AM05 gives TiZn (space group P6̄m2) an electronic DOS in a window of about ±0.2 eV centered on the Fermi energy of 0.587 states/eV per atom, a Fermi-surface average of vF of 3.614 10⁵ m/s and a total energy with respect to the CsCl structure type of 163.5 meV/atom. PBE+D3(BJ) predicts that InAgF₂Cl₂ (space group P4mm) (3 GPa) has a cell volume per atom of 16.6 Å^3/atom. GGA-PBE gives Tb2Co3Si5 (space group C2/c) a heat of formation of -0.77 eV/atom. PBEsol+D3(BJ) predicts that ordered AgAl₀.₅In₀.₅Te₂ (space group I4̄) has a directionally averaged hole effective mass (harmonic mean) of 0.175 m₀.